## Na(110)–Al-terminated 211 MAX-structured Ti$_{2}$AlN(0001) interface
r2SCAN+rVV10 results
work of separation: 0.87 J/m²
work of adhesion (at most twice the metal's surface energy): 0.53 J/m²
contact angle: 0 degrees
spacing: 2.75 Å

## hexagonal NbN(10$\bar{1}$0)/orthorhombic PbO(100) junction
r2SCAN+rVV10 results
remark: this method failed a lab check: work of separation
work of separation: 0.44 J/m²